Formula & System & Method & Remark & Result \\
\hline
Si-H scission by HF (aq., Si(SiH3)3-H cluster for Si) & 4 additional explicit H₂O, etchant at 1 mol L⁻¹, alternative pathway (direct, no adduct) rather than the lowest found & r2SCAN-D4/SMD//B3LYP-D4 & this method missed its lab check & Δ‡G at 25 °C (greatest increase from the reactants or any preceding local minimum) 87.2 kJ mol⁻¹ \\
a-In–Ga–Zn–O with cation ratio In:Ga:Zn = 2:3:1 & O atom (bonded to 1 In and 2 Ga at 1.83 to 2.24 Å), quenched sample no. 5, free of defects & r2SCAN & such values missed their lab check; a learned potential made the glass & ¹⁷O quadrupolar coupling constant C_Q 3.78 MHz; quadrupolar asymmetry parameter ηQ 0.55 \\
gallium zinc oxide (amorphous, 1 Ga per 1 Zn) & O atom (bonded to 1 Ga and 2 Zn; 3.62 Å from the defect) at an O vacancy holding one H (charge +1; as H on metal; the missing O was bonded to 3 Ga; nearest metals Ga at 1.9 Å, Ga at 2.4 Å, Ga at 2.8 Å, Zn at 2.9 Å and Zn at 3.4 Å) & LAK on r2SCAN geometries & such values missed their lab check; a learned potential made the glass & ¹⁷O quadrupolar coupling constant C_Q -4.04 MHz \\
clean monoclinic HfO2(-111) surface & C atom (in C2H6ClSi; bonded to 3 H and Si; one of 2 alike) of reacted SiMe2Cl2 (split into C2H6ClSi (on Hf and O) and Cl (on Hf)), at a coverage of 0.76/nm² & PBEsol ΔSCF on r2SCAN+rVV10 geometries & not checked against measurements; other products may be lower & core-level C 1s binding-energy shift (relative to C bonded to 3 H and Si in gaseous SiMe2Cl2) -0.77 eV \\